Computed values

the gas-phase protolysis Si(CH3)3(N(CH3)2) + HCOOH → Si(CH3)2(N(CH3)2)(OCHO) + CH4 | transition-state theory with Eckart tunneling on PW6B95-D3(BJ)//ωB97X-D3(BJ) (remark: the same calculation in ωB97M-V missed its lab check on rates) | log10 of the bimolecular rate constant in cm³/(molecule·s) at 100 °C (high-pressure limit) -36.5 | log10 of the bimolecular rate constant in cm³/(molecule·s) at 200 °C (high-pressure limit) -32.2 | log10 of the bimolecular rate constant in cm³/(molecule·s) at 300 °C (high-pressure limit) -29.3 | log10 of the bimolecular rate constant in cm³/(molecule·s) at 400 °C (high-pressure limit) -27.2
the gas-phase silylation Ga(CH3)3 + Si2H6 → Ga(SiH3)(CH3)2 + SiH3CH3 | transition-state theory with Eckart tunneling on r2SCAN-D4//ωB97X-D3(BJ) (remark: not checked against measurements) | log10 of the bimolecular rate constant in cm³/(molecule·s) at 100 °C (high-pressure limit) -32.2 | log10 of the bimolecular rate constant in cm³/(molecule·s) at 200 °C (high-pressure limit) -28.5 | log10 of the bimolecular rate constant in cm³/(molecule·s) at 300 °C (high-pressure limit) -26.1 | log10 of the bimolecular rate constant in cm³/(molecule·s) at 400 °C (high-pressure limit) -24.3
exchange reaction GeH4(g) + SiH2Cl2(g) → GeH3Cl(g) + SiH3Cl(g) | transition-state theory with Eckart tunneling on PW6B95-D3(BJ)//ωB97X-D3(BJ) (remark: not checked against measurements) | log10 of the bimolecular rate constant in cm³/(molecule·s) at 100 °C (high-pressure limit) -37.5 | log10 of the bimolecular rate constant in cm³/(molecule·s) at 200 °C (high-pressure limit) -32.2 | log10 of the bimolecular rate constant in cm³/(molecule·s) at 300 °C (high-pressure limit) -28.7 | log10 of the bimolecular rate constant in cm³/(molecule·s) at 400 °C (high-pressure limit) -26.2
gas-phase reaction HfCpCl3 + Si(OSiH3)3 → HfCpCl2 + SiCl(OSiH3)3, second reactant: a molecular model of an E′ centre, which is a threefold Si with an unpaired electron; surface modeled: silica | transition-state theory with Eckart tunneling on PBE0-D3(BJ)//ωB97X-D3(BJ) (remark: not checked against measurements; overstated, as the saddle lies below the reactants; strong spin-orbit coupling is left out) | log10 of the bimolecular rate constant in cm³/(molecule·s) at 100 °C (high-pressure limit) -17.7 | log10 of the bimolecular rate constant in cm³/(molecule·s) at 200 °C (high-pressure limit) -17.6 | log10 of the bimolecular rate constant in cm³/(molecule·s) at 300 °C (high-pressure limit) -17.6 | log10 of the bimolecular rate constant in cm³/(molecule·s) at 400 °C (high-pressure limit) -17.5
the gas-phase silylation Si(OCH3)4 + Si2H6 → CH3OSi(OCH3)(SiH3)OCH3 + SiH3OCH3 | transition-state theory with Eckart tunneling on PBE0-D3(BJ)//ωB97X-D3(BJ) (remark: not checked against measurements) | log10 of the bimolecular rate constant in cm³/(molecule·s) at 100 °C (high-pressure limit) -40.2 | log10 of the bimolecular rate constant in cm³/(molecule·s) at 200 °C (high-pressure limit) -34.9 | log10 of the bimolecular rate constant in cm³/(molecule·s) at 300 °C (high-pressure limit) -31.4 | log10 of the bimolecular rate constant in cm³/(molecule·s) at 400 °C (high-pressure limit) -29.0
exchange reaction Ir(CH2CHCH2)(CO)3(g) + BH3(g) → IrH(CO)3(g) + BH2CH2CHCH2(g) | transition-state theory with Eckart tunneling on PBE0-D3(BJ)//ωB97X-D3(BJ) (remark: not checked against measurements; a lower saddle may exist) | log10 of the bimolecular rate constant in cm³/(molecule·s) at 100 °C (high-pressure limit) -16.9 | log10 of the bimolecular rate constant in cm³/(molecule·s) at 200 °C (high-pressure limit) -15.9 | log10 of the bimolecular rate constant in cm³/(molecule·s) at 300 °C (high-pressure limit) -15.2 | log10 of the bimolecular rate constant in cm³/(molecule·s) at 400 °C (high-pressure limit) -14.6
the gas-phase ligand exchange RhCl(CO)2 + Si2H6 → RhH(CO)2 + SiH3SiH2Cl | transition-state theory with Eckart tunneling on ωB97M-V//ωB97X-D3(BJ) (remark: not checked against measurements; one step's saddle wasn't found in DFT; overstated, as the saddle lies below the reactants; the pair may be trapped as a complex) | log10 of the bimolecular rate constant in cm³/(molecule·s) at 100 °C (high-pressure limit) -9.5 | log10 of the bimolecular rate constant in cm³/(molecule·s) at 200 °C (high-pressure limit) -9.6 | log10 of the bimolecular rate constant in cm³/(molecule·s) at 300 °C (high-pressure limit) -10.2 | log10 of the bimolecular rate constant in cm³/(molecule·s) at 400 °C (high-pressure limit) -10.8
gas-phase reaction SiCl(CH3)3 + SiH(NH2)3 → SiH(CH3)3 + SiCl(NH2)3, second reactant: a molecular model of a hydride on nitride; surface modeled: silicon nitride | transition-state theory with Eckart tunneling on PBE0-D3(BJ)//ωB97X-D3(BJ) (remark: not checked against measurements) | log10 of the bimolecular rate constant in cm³/(molecule·s) at 100 °C (high-pressure limit) -34.5 | log10 of the bimolecular rate constant in cm³/(molecule·s) at 200 °C (high-pressure limit) -30.4 | log10 of the bimolecular rate constant in cm³/(molecule·s) at 300 °C (high-pressure limit) -27.8 | log10 of the bimolecular rate constant in cm³/(molecule·s) at 400 °C (high-pressure limit) -25.9
gas-phase reaction Si(CH3)2(N(CH3)2)2 + Si(OH)(OSiH3)3 → Si(CH3)2(N(CH3)2)(OSi(OSiH3)3) + HN(CH3)2, second reactant: a molecular model of a lone silanol; surface modeled: silica | transition-state theory with Eckart tunneling on PW6B95-D3(BJ)//ωB97X-D3(BJ) (remark: not checked against measurements; part of the path wasn't followed, so the barrier may be higher) | log10 of the bimolecular rate constant in cm³/(molecule·s) at 100 °C (high-pressure limit) -21.4 | log10 of the bimolecular rate constant in cm³/(molecule·s) at 200 °C (high-pressure limit) -20.8 | log10 of the bimolecular rate constant in cm³/(molecule·s) at 300 °C (high-pressure limit) -20.4 | log10 of the bimolecular rate constant in cm³/(molecule·s) at 400 °C (high-pressure limit) -20.0
protolytic elimination of HF from RuF5 + N2H4 to form Ru(NH2NH)F4 in the gas phase | transition-state theory with Eckart tunneling on ωB97M-V//ωB97X-D3(BJ) (remark: this method missed its lab check on rates; in ωB97M-V at 300 °C it's limited by collisions, so only an upper bound; needs a change of spin, so may be far slower; overstated, as the saddle lies below the reactants) | log10 k_inf (quartet channel, T = 100 °C, k_inf in cm3 molecule-1 s-1) -9.4 | log10 k_inf (quartet channel, T = 200 °C, k_inf in cm3 molecule-1 s-1) -9.3 | log10 k_inf (quartet channel, T = 300 °C, k_inf in cm3 molecule-1 s-1) -9.3 | log10 k_inf (quartet channel, T = 400 °C, k_inf in cm3 molecule-1 s-1) -9.2
the gas-phase ligand exchange TaF5 + SiH2Cl2 → TaClF4 + SiH2ClF | transition-state theory with Eckart tunneling on PW6B95-D3(BJ)//ωB97X-D3(BJ) (remark: not checked against measurements) | log10 of the bimolecular rate constant in cm³/(molecule·s) at 100 °C (high-pressure limit) -19.2 | log10 of the bimolecular rate constant in cm³/(molecule·s) at 200 °C (high-pressure limit) -18.2 | log10 of the bimolecular rate constant in cm³/(molecule·s) at 300 °C (high-pressure limit) -17.6 | log10 of the bimolecular rate constant in cm³/(molecule·s) at 400 °C (high-pressure limit) -17.1
silyl-transfer reaction AlCl3 + SiH2Cl2 → Al(SiHCl2)Cl2 + HCl in the gas phase | transition-state theory with Eckart tunneling on CCSD(T)//ωB97X-D3(BJ) (remark: not checked against measurements) | log10 of the bimolecular rate constant in cm³/(molecule·s) at 100 °C (high-pressure limit) -39.0 | log10 of the bimolecular rate constant in cm³/(molecule·s) at 200 °C (high-pressure limit) -33.8 | log10 of the bimolecular rate constant in cm³/(molecule·s) at 300 °C (high-pressure limit) -30.4 | log10 of the bimolecular rate constant in cm³/(molecule·s) at 400 °C (high-pressure limit) -28.0
gas-phase reaction Si(CH3)3(NHSi(CH3)3) + Si(OH)(NH2)3 → Si(CH3)3(OSi(NH2)3) + Si(CH3)3(NH2), second reactant: a molecular model of a silanol on nitride; surface modeled: silicon nitride | transition-state theory with Eckart tunneling on PBE0-D3(BJ)//ωB97X-D3(BJ) (remark: not checked against measurements) | log10 of the bimolecular rate constant in cm³/(molecule·s) at 100 °C (high-pressure limit) -29.1 | log10 of the bimolecular rate constant in cm³/(molecule·s) at 200 °C (high-pressure limit) -26.6 | log10 of the bimolecular rate constant in cm³/(molecule·s) at 300 °C (high-pressure limit) -25.0 | log10 of the bimolecular rate constant in cm³/(molecule·s) at 400 °C (high-pressure limit) -23.9
gas-phase insertion Pt(CH3)2(cod) + SiF2 → Pt(SiF2CH3)(CH3)(cod), cod: 1,5-cyclooctadiene | transition-state theory with Eckart tunneling on PBE0-D3(BJ)//ωB97X-D3(BJ) (remark: the same calculation in ωB97M-V missed its lab check on rates; overstated, as the saddle lies below the reactants; may be far slower at low pressure) | log10 of the bimolecular rate constant in cm³/(molecule·s) at 100 °C (high-pressure limit) -9.7 | log10 of the bimolecular rate constant in cm³/(molecule·s) at 200 °C (high-pressure limit) -10.5 | log10 of the bimolecular rate constant in cm³/(molecule·s) at 300 °C (high-pressure limit) -11.3 | log10 of the bimolecular rate constant in cm³/(molecule·s) at 400 °C (high-pressure limit) -11.9
the gas-phase abstraction TaF5 + SiH3 → TaF4 + SiH3F | transition-state theory with Eckart tunneling on PBE0-D3(BJ)//ωB97X-D3(BJ) (remark: not checked against measurements; strong spin-orbit coupling is left out) | log10 of the bimolecular rate constant in cm³/(molecule·s) at 100 °C (high-pressure limit) -14.6 | log10 of the bimolecular rate constant in cm³/(molecule·s) at 200 °C (high-pressure limit) -14.3 | log10 of the bimolecular rate constant in cm³/(molecule·s) at 300 °C (high-pressure limit) -14.1 | log10 of the bimolecular rate constant in cm³/(molecule·s) at 400 °C (high-pressure limit) -13.9
vapor-phase conversion of PtCl2(CO)2 to Pt(N(CH3)2)Cl(CO)2 by ligand exchange with SiH3N(CH3)2 (byproduct SiH3Cl) | transition-state theory with Eckart tunneling on PW6B95-D3(BJ)//ωB97X-D3(BJ) (remark: not checked against measurements) | log10 of the bimolecular rate constant in cm³/(molecule·s) at 100 °C (high-pressure limit) -23.7 | log10 of the bimolecular rate constant in cm³/(molecule·s) at 200 °C (high-pressure limit) -22.2 | log10 of the bimolecular rate constant in cm³/(molecule·s) at 300 °C (high-pressure limit) -21.2 | log10 of the bimolecular rate constant in cm³/(molecule·s) at 400 °C (high-pressure limit) -20.5
gas-phase reaction HF + SiH3OSiOSiH3 → SiHF(OSiH3)2, second reactant: a molecular model of a twofold Si, which is a silylene; surface modeled: silica | transition-state theory with Eckart tunneling on PW6B95-D3(BJ)//ωB97X-D3(BJ) (remark: not checked against measurements) | log10 of the bimolecular rate constant in cm³/(molecule·s) at 100 °C (high-pressure limit) -21.5 | log10 of the bimolecular rate constant in cm³/(molecule·s) at 200 °C (high-pressure limit) -19.8 | log10 of the bimolecular rate constant in cm³/(molecule·s) at 300 °C (high-pressure limit) -18.6 | log10 of the bimolecular rate constant in cm³/(molecule·s) at 400 °C (high-pressure limit) -17.8
vapor-phase conversion of TiF4 and SiH3 into TiF3 and SiH3F by an abstraction mechanism | transition-state theory with Eckart tunneling on r2SCAN-D4//ωB97X-D3(BJ) (remark: not checked against measurements) | log10 of the bimolecular rate constant in cm³/(molecule·s) at 100 °C (high-pressure limit) -15.8 | log10 of the bimolecular rate constant in cm³/(molecule·s) at 200 °C (high-pressure limit) -15.0 | log10 of the bimolecular rate constant in cm³/(molecule·s) at 300 °C (high-pressure limit) -14.5 | log10 of the bimolecular rate constant in cm³/(molecule·s) at 400 °C (high-pressure limit) -14.1
gas-phase ligand exchange Ru(C2H5)Cp(CO)2 + AlH(CH3)2 → RuHCp(CO)2 + Al(C2H5)(CH3)2 | transition-state theory with Eckart tunneling on ωB97M-V//ωB97X-D3(BJ) (remark: not checked against measurements) | log10 of the bimolecular rate constant in cm³/(molecule·s) at 100 °C (high-pressure limit) -31.5 | log10 of the bimolecular rate constant in cm³/(molecule·s) at 200 °C (high-pressure limit) -28.2 | log10 of the bimolecular rate constant in cm³/(molecule·s) at 300 °C (high-pressure limit) -25.9 | log10 of the bimolecular rate constant in cm³/(molecule·s) at 400 °C (high-pressure limit) -24.3
the gas-phase reaction Ru(dmbd)(CO)2 + cyclo[NHSiH2NHSiH2] → RuH(cyclo[NSiH2NHSiH2])(dmbd)(CO)2, second reactant: a molecular model of a silazane ring of two Si; surface modeled: silicon nitride; dmbd: 2,3-dimethylbutadiene | transition-state theory with Eckart tunneling on PW6B95-D3(BJ)//ωB97X-D3(BJ) (remark: not checked against measurements; the pair has a much lower bound form, so the molecule may stay on the site instead; a structure keeps a stray imaginary mode; part of the path wasn't followed, so the barrier may be higher) | log10 of the bimolecular rate constant in cm³/(molecule·s) at 100 °C (high-pressure limit) -25.1 | log10 of the bimolecular rate constant in cm³/(molecule·s) at 200 °C (high-pressure limit) -23.1 | log10 of the bimolecular rate constant in cm³/(molecule·s) at 300 °C (high-pressure limit) -21.8 | log10 of the bimolecular rate constant in cm³/(molecule·s) at 400 °C (high-pressure limit) -20.8
protolytic elimination of H2 from SiH2I2 + HCOOH to form SiHI2OCHO in the gas phase | transition-state theory with Eckart tunneling on PW6B95-D3(BJ)//ωB97X-D3(BJ) (remark: the same calculation in ωB97M-V missed its lab check on rates) | log10 of the bimolecular rate constant in cm³/(molecule·s) at 100 °C (high-pressure limit) -27.0 | log10 of the bimolecular rate constant in cm³/(molecule·s) at 200 °C (high-pressure limit) -24.6 | log10 of the bimolecular rate constant in cm³/(molecule·s) at 300 °C (high-pressure limit) -22.9 | log10 of the bimolecular rate constant in cm³/(molecule·s) at 400 °C (high-pressure limit) -21.7
protolytic elimination of HCl from SiCl4 + CH3CH(CH3)OH to form SiCl3OCH(CH3)2 in the gas phase | transition-state theory with Eckart tunneling on ωB97M-V//ωB97X-D3(BJ) (remark: this method missed its lab check on rates; part of the path wasn't followed, so the barrier may be higher) | log10 of the bimolecular rate constant in cm³/(molecule·s) at 100 °C (high-pressure limit) -23.0 | log10 of the bimolecular rate constant in cm³/(molecule·s) at 200 °C (high-pressure limit) -21.3 | log10 of the bimolecular rate constant in cm³/(molecule·s) at 300 °C (high-pressure limit) -20.3 | log10 of the bimolecular rate constant in cm³/(molecule·s) at 400 °C (high-pressure limit) -19.5
the gas-phase protolysis NbCl5 + H2O2 → Nb(OOH)Cl4 + HCl | transition-state theory with Eckart tunneling on PBE0-D3(BJ)//ωB97X-D3(BJ) (remark: the same calculation in ωB97M-V missed its lab check on rates) | log10 of the bimolecular rate constant in cm³/(molecule·s) at 100 °C (high-pressure limit) -16.2 | log10 of the bimolecular rate constant in cm³/(molecule·s) at 200 °C (high-pressure limit) -15.7 | log10 of the bimolecular rate constant in cm³/(molecule·s) at 300 °C (high-pressure limit) -15.3 | log10 of the bimolecular rate constant in cm³/(molecule·s) at 400 °C (high-pressure limit) -15.0
gas-phase reaction Si(OCH3)3(CH2CH2CH3) + Si(OH)(CH3)(OSiH3)2 → Si(CH3)(OSiH3)2(OSi(OCH3)2(CH2CH2CH3)) + CH3OH, second reactant: a molecular model of a silanol beside a methyl; surface modeled: a low-k organosilicate | transition-state theory with Eckart tunneling on PW6B95-D3(BJ)//ωB97X-D3(BJ) (remark: not checked against measurements) | log10 of the bimolecular rate constant in cm³/(molecule·s) at 100 °C (high-pressure limit) -25.8 | log10 of the bimolecular rate constant in cm³/(molecule·s) at 200 °C (high-pressure limit) -24.3 | log10 of the bimolecular rate constant in cm³/(molecule·s) at 300 °C (high-pressure limit) -23.2 | log10 of the bimolecular rate constant in cm³/(molecule·s) at 400 °C (high-pressure limit) -22.5